Calculated properties

At the PET-MAD-S 1.6 (machine-learned potential) level, PtCoOSe [R3m] shows an elastic stiffness constant C<sub>44</sub> of 53.79 GPa.
At the PET-OMat-S (machine-learned potential) level, Cd<sub>8</sub>TeS<sub>3</sub>Se<sub>4</sub> [R3m, #160] shows an elastic stiffness constant C<sub>44</sub> of 12.86 GPa, a highest Γ-point phonon frequency of the simulation cell of 247.9 1/cm, a Cd<sub>2</sub>SSe–Cd<sub>2</sub>TeSe mixing energy (R3m endmembers as reference) of 7.215 meV per atom, a polycrystalline Poisson's ratio ν (Hill average) of 0.353, an aggregate compressional wave velocity V<sub>P</sub> of 3.569 km/s and a polycrystalline shear wave velocity of 1.702 km/s.
According to PET-OMAD-S (machine-learned potential), In<sub>2</sub>PSb [P3m1, #156] has an elastic stiffness constant C<sub>44</sub> of 18.05 GPa.
At the GGA-PBEsol level, Na2TaNbO6 [P4/mmm] shows an elastic stiffness constant C<sub>44</sub> of 77.64 GPa, a highest Γ-point phonon frequency of the simulation cell of 921.6 1/cm, a polycrystalline Poisson's ratio ν (Hill average) of 0.264, an aggregate compressional wave velocity V<sub>P</sub> of 7.895 km/s, a polycrystalline shear wave velocity of 4.470 km/s and a Θ<sub>D</sub> (elastic) of 641.3 K.
At the PET-OMat-S (machine-learned potential) level, TiNiSi4 [R-3m] shows an elastic stiffness constant C<sub>44</sub> of 88.75 GPa, a polycrystalline Poisson's ratio ν (Hill average) of 0.276, an aggregate compressional wave velocity V<sub>P</sub> of 7.114 km/s, a polycrystalline shear wave velocity of 3.957 km/s and a Θ<sub>D</sub> (elastic) of 533.9 K.
At the PET-OMAD-S (machine-learned potential) level, HgZnSnSe<sub>4</sub> [I-4, #82] shows an elastic stiffness constant C<sub>44</sub> of 24.07 GPa, a highest Γ-point phonon frequency of the simulation cell of 227.1 1/cm, a polycrystalline Poisson's ratio ν (Hill average) of 0.261, an aggregate compressional wave velocity V<sub>P</sub> of 2.853 km/s, a polycrystalline shear wave velocity of 1.622 km/s and a Θ<sub>D</sub> (elastic) of 179.5 K.
According to optB88-vdW, NbWSSe<sub>3</sub> [P3m1, #156] has an elastic stiffness constant C<sub>44</sub> of 9.19 GPa and a polycrystalline Poisson's ratio ν (Hill average) of 0.265.
According to PET-OMAD-S (machine-learned potential), W<sub>4</sub>Mo<sub>3</sub> [I4/mmm, #139] has an elastic stiffness constant C<sub>44</sub> of 102.9 GPa, a polycrystalline Poisson's ratio ν (Hill average) of 0.328, an aggregate compressional wave velocity V<sub>P</sub> of 5.229 km/s, a polycrystalline shear wave velocity of 2.645 km/s and a Θ<sub>D</sub> (elastic) of 353.8 K.